compound  symmetry  method  magnetic moment [Bohr magnetons per atom]
rock-salt mercury selenide  Fm$\bar{3}$m, #225  r2SCAN+rVV10  0.00
vacancy-ordered double perovskite Rb2PtBr6  Fm-3m  r2SCAN+rVV10  0.00
Mg$_{2}$SbI  R$\bar{3}$m, #166  r2SCAN+rVV10  0.00
arsenous acid (H$_{3}$AsO$_{3}$)  R3c, #161  r2SCAN+rVV10  0.00